First-principles data

B1 scandium(III) nitride, (1 1 0)-oriented surface, 6.3-Å-thick slab | DFT-LDA | ionization potential 3.78 eV
rhombohedral ordered AlTe0.5Se0.5 [R3m], 2D slab, N = 3 layers | PBE+D3(BJ) (remark: doubtful) | ionization potential 4.89 eV
tetragonal hafnium germanate [I41/a], (0 0 1)-oriented surface, 7.8-Å-thick slab | HSE06@PBE | ionization potential 8.85 eV
alpha-cristobalite silicon(IV) oxide [P41212], (0 0 1)-oriented surface, 8.8-Å-thick slab | DFT-LDA | ionization potential 8.39 eV [experiment: SiO2 (amorphous): ionisation energy 9.4 eV]
2H-Si0.5Ge0.5, (10-10)-oriented surface, H-terminated 10.1 Å slab | DFT (PBE) | ionization potential 4.40 eV
SnGe [F-43m], (110) surface, 6.5 Å film, hydrogen-capped | DFT (PBEsol) | ionization potential 4.59 eV
HAlO2, 2D slab | DFT (PBE) | ionization potential 5.58 eV
orthorhombic SnSeS [Imma], (1 1 0)-oriented surface, 8.1-Å-thick slab | DFT (PBE) | ionization potential 5.83 eV